An O atom (bonded to 1 In and 2 Ga; 3.75 Å from the defect) at an O vacancy holding one H (charge -1; as H on metal; the missing O was bonded to 2 In and 1 Ga; nearest metals Ga at 1.6 Å, In at 2.1 Å, In at 2.7 Å, Ga at 3.5 Å and Ga at 3.6 Å) in amorphous InGaZnO4 (cooled at 270 K/ps) was studied in LAK on r2SCAN geometries (remark: such values missed their lab check; a learned potential made the glass; it may ionize in a larger cell; metals trap two of the electrons, and in HSE06 such forms are almost never as stable as charge +1), where its ¹⁷O NMR quadrupolar coupling parameter C_Q equals 4.07 MHz.